Calculated properties

r²SCAN on HSE06 geometries predicts that a gallium substitutional on indium in bixbyite In2O3 (charge +1, spin 1/2, on the In site with 6 O at a mean 2.18 Å, about C1 symmetry, nucleus: In with 6 O at 2.12 to 2.23 Å, 2.23 Å from the atom with the most spin) (remark: the isotropic part lacks core polarization) has an isotropic part of the ¹¹⁵In hyperfine interaction of -168 MHz and a ¹¹⁵In anisotropic HF coupling A_aniso (A∥ = A_iso + 2A_aniso) of -3.86 MHz.